{"formula": "Ga2O3", "sg": "C2/m", "case": "β-gallia-type structure, axes b < c < a, β = 104°, in shear on (100) along [011], other stresses relaxed", "xc": "r²SCAN", "shortest interatomic distance d(Ga–O) at the highest stress for pairs that were neighbours before straining [Å]": 1.84, "maximum Ga–O bond length at peak stress (bonds as defined in the unstrained crystal) [Å]": 2.19}